Calculations on a Zn(Au) center in Ba2Au (#141) (on 1 of 8 sublattice sites) with DFT-r2SCAN yield a density of states within about 0.4 eV of the Fermi level of 0.957 states/eV per atom.
Calculations on a (110) surface slab of Co3Pt2Al (film thickness ca. 8 Å, Miller indices {110} in the underlying tetragonal lattice, Cu substitution at the outermost Al positions) with DFT-PBEsol yield a density of states within about 0.2 eV of the Fermi level of 1.395 states/eV per atom, a spin polarisation near the Fermi level of -61.61 % and a largest spin moment on one atom of 2.007 μB.
Calculations on ordered Hf0.5Zr0.25Ti0.25Te2 (#12) with rVV10 yield a density of states within about 0.4 eV of the Fermi level of 0.406 states/eV per atom.
Calculations on a Va(Cd)⁰ center in TlCdF2Cl (#99) (supercell size: 30 atoms) with DFT-HSE06 yield a calculated widest gap near the Fermi level of 2.620 eV and a calculated gap between filled and empty levels of 2.620 eV.
With r2SCAN+rVV10, we obtain for a (100)-oriented surface of Ni3Sn (#139) (7.5 Å thick film) a work function of 4.74 eV.
Calculations on an In(Ru) center in ruthenium monoboride (RuB) (#187) (on 1 of 18 sublattice sites) with r2SCAN+SOC (remark: doubtful) yield a substitution energy of 4.02 eV.
Calculations on a (110)-oriented surface of ordered RhIn0.2Al0.8 (#123) (8.4 Å thick film) with DFT-PBEsol yield a surface energy of 2.03 J/m².
With DFT-HSE06, we obtain for CaMg4Ir (#51) a density of states within about 0.4 eV of the Fermi level of 0.416 states/eV per atom.
With DFT-r2SCAN, we obtain for Ni2CuSn (#123) a lattice constant a of 3.790 Å and a lattice constant c of 3.606 Å.
With DFT-PBEsol, we obtain for HfH2Se2 (C2/m) (remark: doubtful: it relaxed to a cell whose proportions differ from the given one's by over 8%) a lowest optical phonon at the zone centre (negative if imaginary) of 48.81 cm⁻¹.
Calculations on a N(O) center (site 5 of 5) in Zn2In2O5 (#160) (on 1 of 20 sublattice sites) with HISS yield a calculated widest gap near the Fermi level of 2.135 eV, a calculated gap between filled and empty levels of 2.135 eV, a net spin moment of the cell of 1 μB and a largest spin moment on one atom of 0.677 μB. In the lab, Zn2In2O5 (phase not stated) shows a band gap of 2.9 eV (3.6e+20 carriers per cm³).
With PET-MAD-S 1.6 (machine-learned potential), we obtain for a (10-10)-oriented surface of GaBiTe2 (#166) (3.8 Å thick film) a surface energy of 0.36 J/m².
Calculations on a Tl(Pt)⁰ center (11-fold site) in Pt5TlP (#123) (supercell size: 28 atoms) with optPBE-vdW yield a density of states within about 0.4 eV of the Fermi level of 0.344 states/eV per atom.
With B1WC, we obtain for a Sn(Pt)⁰ center (next to 3 S and 3 Se) in SnPt3S3Se5 (#6) (supercell size: 24 atoms) a calculated widest gap near the Fermi level of 0.888 eV and a calculated gap between filled and empty levels of 0.888 eV.
With DFT-PBEsol, we obtain for Ti4MnAu3 (#123) a bulk modulus of 161 GPa.
With PET-OMat-S (machine-learned potential), we obtain for Mg3Se2Te (Cc) a lowest optical phonon at the zone centre (negative if imaginary) of 44.36 cm⁻¹.